According to transition-state theory on rev-vdW-DF2//r2SCAN+rVV10, the reaction [C4H9S]* + SiH3(NSi2H6) → NSi2H6* + [C4H9S]SiH3 at a full inhibitor layer of butanethiol (bound by BuSH → C4H9S* + ½ H2; 6.1 per nm²), less one molecule per cell, on Cu (111), bare (surface cell area 1.48 nm², p = 10 Pa) (remark: not checked against measurements; an unconfirmed saddle; other bonds change too; with estimated vibrations) has a log10 of the forward rate constant from the adsorbed state (s⁻¹) at 250 °C of -11.9.
According to transition-state theory on rev-vdW-DF2//r2SCAN+rVV10, the reaction HfCl4 → HfCl3* + Cl* at a full inhibitor layer of 3-hexyne (bound by hexyne → C6H9* + ½ H2; 3.2 per nm²) on distorted cubic TaN(100), bare (surface cell area 1.54 nm², p = 10 Pa) (remark: not checked against measurements; from a constrained structure, not a true saddle; its electronic state is in doubt; the ideal slab's distortion is peculiar to this cell; the inhibitors move aside, over an unknown barrier; with estimated vibrations) has an Arrhenius Ea of the reaction from the adsorbed state at 250 °C of 1.71 eV, a log10 of the forward rate constant from the adsorbed state (s⁻¹) at 250 °C of -4.9, a log10(k_rev/s⁻¹) at 250 °C of 7.9 and a log10(r_fwd / s⁻¹) per site at 250 °C, reverse reaction neglected of -14.3.